Simulation summary

Q: What does transition-state theory on HSE06-D3(BJ)//r2SCAN+rVV10 give for the reaction [C6H5O]* + HfCl4 → Cl* + [C6H5O]HfCl3 at a full inhibitor layer of phenol (bound by phenol → C6H5O* + H*; 1.7 per nm²) on amorphous Si3N4 with 4.3 NH2 and 4.3 NH per nm² (1.16 nm² cell, gas at 10 Pa) (remark: not checked against measurements; its edge-sharing tetrahedra may be unusually reactive; one patch of a glass that a learned potential made; the slab has a lower form; with estimated vibrations)?
A: The log10 of net reaction events per site per second at 150 °C, disregarding competing reactions is -12.6, the log10 of net reaction events per site per second at 250 °C, disregarding competing reactions is -7.7 and the log10 of net reaction events per site per second at 350 °C, disregarding competing reactions is -4.3.

Q: What does r2SCAN+rVV10 give for a full inhibitor layer of (dimethylamino)dimethyl(octyl)silane (bound by SiMe2(nOct)(NMe2) + H* → SiC10H23* + C2H7N) on a-HfO2 with an OH site density of 6.7 sites/nm² (1.19 nm² cell, 2.5 molecules per nm²) (remark: one patch of a glass that a learned potential made; sensitive to the site; this layer may not form)?
A: The mean silicon-oxygen bond length to the surface is 1.66 angstrom, the mean Bader charge summed over the atoms of a molecule's largest adsorbed fragment is 0.84 e and the Δμ per cell vs. the uninhibited surface (positive for positive end outward) is 0.08 e Å.

Task: estimate the transition-state theory on r2SCAN+rVV10 result for the reaction MoCl5 → MoCl4* + Cl* at a full inhibitor layer of phenylphosphonic acid (bound by PhPO3H2 → PC6H6O3* + ½ H2; 2.0 per nm²), less one molecule per cell, on bare molybdenum(110) (1.54 nm² cell, gas at 10 Pa) (remark: not checked against measurements; the product can fall back, so it assumes a further step that takes 1 s; with estimated vibrations).
Answer: log10 of net reaction events per site per second at 250 °C, disregarding competing reactions -0.8, log10 of net reaction events per site per second at 400 °C, disregarding competing reactions -0.6 and log10 of net reaction events per site per second at 550 °C, disregarding competing reactions -0.5

Q: What does r2SCAN+rVV10 give for H2 adsorbed on AlN(0001), with NH2 on three in four of the top Al atoms and NH3 on the rest, carrying the product of N-H* + Ru(dmpd)2 → N-Ru(dmpd)* + Hdmpd (1.00 nm² cell) (remark: not checked against measurements; the polar slab has an unscreened field; the precursor's own reaction is doubtful; the reference surface relaxed to a lower form)?
A: The molecular adsorption energy, E(surface + molecule) − E(surface) − E(molecule) is -0.07 eV.

Q: What does r2SCAN+rVV10 give for H2 adsorbed on amorphous SiO2 with 4.1 OH per nm², carrying the product of O-H* + Mo(MeCp)(CO)2(NO) → O-Mo(CO)2(NO)* + MeCpH (1.45 nm² cell) (remark: one patch of a glass that a learned potential made; the slab has a lower form)?
A: The shortest H–Mo distance between the molecule and the surface (H in the molecule, Mo in the surface) is 2.08 angstrom, the maximum H-H bond elongation in the molecule upon adsorption is 4 % and the net charge of the adsorbed molecule by Bader charge analysis is 0.01 e.

Q: What does transition-state theory on r2SCAN+rVV10 give for the reaction O-H* + Hf(OtBu)4 → O-Hf(OtBu)3* + tBuOH (Hf(OtBu)4 = tetrakis(tert-butoxo)hafnium) on a-InGaZnO4 with an OH site density of 6.9 sites/nm² (2.33 nm² cell, gas at 10 Pa) (remark: this method missed its lab check on sticking probabilities; includes a rearrangement of the surface; one patch of a glass that a learned potential made; the adsorbed molecule has a nearly broken bond; the slab has a lower form)?
A: The log10 of net reaction events per site per second at 150 °C, disregarding competing reactions is 4.1, the log10 of net reaction events per site per second at 250 °C, disregarding competing reactions is 4.0, the log10 of net reaction events per site per second at 350 °C, disregarding competing reactions is 4.0 and the log10 of net reaction events per site per second at 450 °C, disregarding competing reactions is 4.0.

Q: What does transition-state theory on optB88-vdW//r2SCAN+rVV10 give for the reaction O-[C3H9Si]* + MoCl5 → O-MoCl4* + [C3H9Si]Cl at a full inhibitor layer of (dimethylamino)trimethylsilane (bound by SiMe3(NMe2) + H* → SiC3H9* + C2H7N; 2.8 per nm²) on hydroxylated wurtzite ZnO(0001), with 5.6 bridging OH per nm² (1.44 nm² cell, gas at 10 Pa) (remark: not checked against measurements; a surface atom is drawn up, over an unknown barrier; from a constrained structure, not a true saddle; may be too low, as electrons probably enter the slab's coarsely sampled conduction band; other bonds change too; the polar slab has an unscreened field; the top may be a constrained point on the way into the layer; with estimated vibrations)?
A: The activation energy for reaction out of the adsorbed state from the Arrhenius equation at 400 °C is 1.60 eV, the log10 of the rate constant from the adsorbed state in s⁻¹ at 400 °C is -0.6, the log10 of the backward rate constant (s⁻¹) at 400 °C is -10.2 and the log10 of the reaction probability at 400 °C is -13.7.

Q: What does transition-state theory on ωB97M-V//r2SCAN+rVV10 give for the reaction SiMe3(NMe2) → SiMe3* + NMe2* (SiMe3(NMe2) = (dimethylamino)trimethylsilane) on amorphous Ta2O5 with 4.7 OH per nm² (1.27 nm² cell, gas at 10 Pa) (remark: r2SCAN+rVV10 missed its lab check on sticking probabilities; one patch of a glass that a learned potential made; the product can fall back, so it assumes a further step that takes 1 s; the slab has a lower form; with estimated vibrations)?
A: The log10 of net reaction events per site per second at 150 °C, disregarding competing reactions is 0.0.

Task: estimate the transition-state theory on rev-vdW-DF2//r2SCAN+rVV10 result for bis(ethylcyclopentadienyl)ruthenium adsorbed on a full inhibitor layer of butylphosphonic acid (bound by BuPO3H2 + OH* → PC4H10O3* + H2O; 3.8 per nm²), less one molecule per cell, on disordered RuO2 layer on Ru(0001), with 3.8 OH per nm² (a model of ruthenium's native oxide) (1.57 nm² cell, gas at 10 Pa) (remark: not checked against measurements; its electronic state is in doubt; one patch of a glass that a learned potential made; the reference layer relaxed to a lower form; with estimated vibrations).
Answer: base-10 logarithm of the equilibrium fractional coverage of the intact adsorbate at 250 °C, without reactions -7.7

Q: What does r2SCAN+rVV10 give for the reaction F* + Hf(NMe2)4 → NMe2* + HfF(NMe2)3 (Hf(NMe2)4 = tetrakis(dimethylamido)hafnium) on F/TiN(111) (1 ML, adsorbed at the next-layer N sites) (0.93 nm² cell) (remark: crowded by its periodic images; the saddle may be that of another motion)?
A: The Hf–F separation at the saddle point for the bond that forms is 2.01 angstrom, the N–Ti separation at the saddle point for the bond that forms is 2.06 angstrom, the dTS(Hf–N) of the bond cleaved in the reaction is 3.30 angstrom, the lower bound on the magnitude of the imaginary vibrational frequency at the transition state is 23 cm-1 and the zero-point correction to the activation energy measured from the separated reactants is 0.12 eV.

Q: What does transition-state theory on r2SCAN+rVV10 give for the reaction AlCl3 → AlCl2* + Cl* at a full inhibitor layer of aniline (bound by aniline → C6H6N* + ½ H2; 5.4 per nm²), less one molecule per cell, on bare copper(111) (1.48 nm² cell, gas at 10 Pa) (remark: not checked against measurements; from a constrained structure, not a true saddle; the top may be a constrained point on the way into the layer; with estimated vibrations)?
A: The log10 of the prefactor of the reaction from the adsorbed state in s⁻¹ at 250 °C is 13.5 and the log10 of the rate constant from the adsorbed state in s⁻¹ at 250 °C is 6.4.

Task: estimate the transition-state theory on HSE06-D3(BJ)//r2SCAN+rVV10 result for H2 adsorbed on hydroxylated monoclinic ZrO2(-111), with 4.5 bridging OH per nm², carrying the product of Mo(PhEt)2 → Mo(PhEt)* + PhEt (1.33 nm² cell) (remark: not checked against measurements; the precursor's own reaction is doubtful).
Answer: Arrhenius Ea for molecular desorption at 250 °C 0.12 eV, log10 of the rate coefficient for molecular desorption in s⁻¹ at 150 °C 12.4, log10 of the rate coefficient for molecular desorption in s⁻¹ at 250 °C 12.7, log10 of the rate coefficient for molecular desorption in s⁻¹ at 350 °C 12.9 and log10 of the rate coefficient for molecular desorption in s⁻¹ at 450 °C 13.0